| Compound | Symmetry | Functional | avg. 1NN shell distance (Nb site) [Å] |
|---|---|---|---|
| AuNb₂ | C2/m, monoclinic | r²SCAN | 2.961 |